DFT results

Compound	Space group	Theory	Remark	Result	measured
double perovskite NdSr₂SbO₆	-	DFT-r2SCAN	-	C46 8.9 GPa	-
tetragonal TiVCo₂ intermetallic	P4/mmm, #123	DFT-r2SCAN	-	n(Ti 3d) per atom summed over filled states 3.0; occupied Ti 3d band center relative to the Fermi level -2.31 eV; n(V 3d) per atom summed over filled states 4.0; occupied V 3d band center relative to the Fermi level -1.87 eV; n(Co 3d) per atom summed over filled states 7.8; occupied Co 3d band center relative to the Fermi level -2.52 eV	-
monoclinic PbP₂O₇	P2₁, #4	DFT-r2SCAN	-	average volume per atom 14.2 A^3/atom	-
monoclinic Ba₃P₂Se₈	P2₁/c, #14	r²SCAN+rVV10	-	E(VB) − E(VB−1) 0.07 eV	-
monoclinic Rb₃Y₂ScSe₆ (rubidium yttrium scandium selenide)	C2/m, #12	DFT-HSE06	-	calculated minimum direct energy gap 3.16 eV; calculated band-gap energy (incl. SOC) 2.45 eV; calculated lowest direct bandgap including spin-orbit interaction 3.13 eV	-
Cu2S	Pnma	DFT-r2SCAN	-	b-axis hole mass m_h,b 0.46 m_e; hole effective mass along [001] 2.0 m_e; hole effective mass along the a axis 6.6 m_e	Cu2S (phase not stated): hole mass = 0.7 m_e (300 K); Cu2S (γ): hole mass = 1.7 m_e (300 K)
tetragonal Pt₆SnTe₂ (platinum tin telluride)	I4mm, #107	DFT-r2SCAN	metallic, and in good metals electrons carry most of the heat	ratio of bulk to shear moduli (K/G) 4.46; longitudinal sound velocity v_L 3.56 km s⁻¹; v_t 1.48 km s⁻¹; v_m 1.67 km s⁻¹; Debye characteristic temperature 186 K; glass limit of κ_lat 0.51 W m⁻¹ K⁻¹	-
tetragonal HfNi₂Ga₅ intermetallic	I4/mmm, #139	DFT-r2SCAN	-	average Bader charge of Hf 1.31 e; average Bader charge of Ni -0.38 e; average Bader charge of Ga -0.11 e	-